Task: estimate the r2SCAN+rVV10 result for amorphous Si47Te27Se26 (remark: a learned potential made the glass; this method failed its lab check; its conductivities tend to be low).
Answer: thermal conductivity at 300 K from Allen-Feldman theory 0.155 W m⁻¹ K⁻¹ and thermal diffusivity κ/(ρc) at 300 K 0.128 mm²/s

Task: estimate the r2SCAN+rVV10 result for amorphous 67.4ZnO·21.8MgO·3.6Ga2O3·7.3WO3 (remark: a learned potential made the glass; this method failed its lab check; its conductivities tend to be low).
Answer: thermal conductivity at 300 K from Allen-Feldman theory 0.761 W m⁻¹ K⁻¹ and thermal diffusivity κ/(ρc) at 300 K 0.283 mm²/s